DFT results

- La4Zn2Ga in No. 166: DFT (r2SCAN) La 5d projected DOS at the Fermi level (states/eV per La atom) 1.20, La 4f projected DOS at the Fermi level (states/eV per La atom) 0.094, Zn 3d projected DOS at the Fermi level (states/eV per Zn atom) 0.019, Ga 4s projected DOS at the Fermi level (states/eV per Ga atom) 0.039, Ga 4p projected DOS at the Fermi level (states/eV per Ga atom) 0.19
- Pt3Ag2Au in No. 164: DFT (r2SCAN) C11 316 GPa, C12 144 GPa, C13 134 GPa, C33 267 GPa, C44 31.2 GPa, C14 12.4 GPa